Computed values

| Compound | Space group | System | Theory | VBM depth below vacuum [eV] |
|---|---|---|---|---|
| Al₂GeSe(1 0 1) slab | I-42d | half a layer of Al termination above Ge, from the bulk band edges | r²SCAN | 5.2 |
| Ba3SnP3 | P21/c | (100) surface, ending in Ba over SnP, from the bulk band edges | r2SCAN+rVV10 | 3.1 |
| ordered Mg₀.₇₅Zn₀.₂₅O(2 1 0) slab | P-43m | half a layer of Mg termination above half a layer of O, Mg (out of MgZn) and 2 O, from the bulk band edges | r²SCAN | 5.8 |
| ordered CuGaTe₁.₅S₀.₅(1 1 -1) slab | C2 | CuGaTeS termination above GaTe, from the bulk band edges | HSE | 5.4 |